Computed values

LiPuNb2N4 (P2/m); r²SCAN; magnitude of m<sub>s</sub>(Pu) with SOC: 3.67 Bohr magnetons
Fe<sub>8</sub>NbTa<sub>3</sub> (R3m); r²SCAN; net magnetic moment μ: 1.42 Bohr magnetons per atom
GeNa<sub>2</sub>OSe<sub>2</sub> (Cmc2<sub>1</sub>); r²SCAN; nearest-neighbour Ge–O distance: 1.83 Å; nearest-neighbour Ge–Se distance: 2.29 Å; nearest-neighbour Na–O distance: 2.49 Å
C14H9Cl2NO (P21); r2SCAN+rVV10; nearest-neighbour C–H distance: 1.08 Å; nearest-neighbour C–O distance: 1.21 Å; d<sub>NN</sub>(C–C): 1.38 Å; nearest-neighbour C–N distance: 1.39 Å; nearest-neighbour C–Cl distance: 1.72 Å